Simulation summary

crystal; space group; system; theory; result
HfPt2Au; I4/mmm; -0.5% isotropic strain within the (001) plane; PBEsol; lowest optical phonon at the zone centre (negative if imaginary) 112.6 cm⁻¹
CdHg2Zn2S5; I-4m2; on the lattice of CdHg2Zn2Se5; MACE-MPA-0 (machine-learned potential); lowest optical phonon at the zone centre (negative if imaginary) 21.00 cm⁻¹
alpha-oxygen; -; 1.5 GPa; r²SCAN+D3(BJ); lowest optical phonon at the zone centre (negative if imaginary) 162.8 cm⁻¹
LaPdZnGe2; I-4m2; -2% isotropic strain within the (110) plane; HSE06; lowest optical phonon at the zone centre (negative if imaginary) 40.96 cm⁻¹
LiO2Cl; Cmcm; -; r²SCAN+D4; "lowest optical phonon at the zone centre (negative if imaginary) 51.48 cm⁻¹; mean electronic relative permittivity 2.611; long-wavelength refractive index (mean over directions) 1.616"
La2EuCaMg2; I4/mmm; -; PBEsol; lowest optical phonon at the zone centre (negative if imaginary) 49.65 cm⁻¹
Au6SnSb; Fm-3m; -; PET-OMat-S (machine-learned potential); lowest optical phonon at the zone centre (negative if imaginary) 31.65 cm⁻¹
GeSiC; P3m1; -; PBEsol; lowest optical phonon at the zone centre (negative if imaginary) 81.94 cm⁻¹
B2 MnRh; -; +1.6% isotropic strain within the (110) plane; CHGNet 0.3.0 (machine-learned potential); lowest optical phonon at the zone centre (negative if imaginary) 29.98 cm⁻¹
Ga2Al2BSb5; R3m; -; PET-OMAD-S (machine-learned potential); lowest optical phonon at the zone centre (negative if imaginary) 32.67 cm⁻¹
FeCo2AlC; P4/mmm; -2% isotropic strain within the (100) plane; MACE-MPA-0 (machine-learned potential); lowest optical phonon at the zone centre (negative if imaginary) 132.1 cm⁻¹
Co2Fe3; C2/m; -; MEAM (force field); lowest optical phonon at the zone centre (negative if imaginary) 97.85 cm⁻¹
TaMoAs2; Imm2; -; PET-OMAD-S (machine-learned potential); lowest optical phonon at the zone centre (negative if imaginary) 122.9 cm⁻¹
ZrPd5; Cmmm; -; EAM (force field); lowest optical phonon at the zone centre (negative if imaginary) 100.3 cm⁻¹
SrPd2Sb; R-3m; -; HSE06; lowest optical phonon at the zone centre (negative if imaginary) 52.54 cm⁻¹
B2Cl3I3; P-6; at 1.5 GPa; HSE06+D3; lowest optical phonon at the zone centre (negative if imaginary) 36.14 cm⁻¹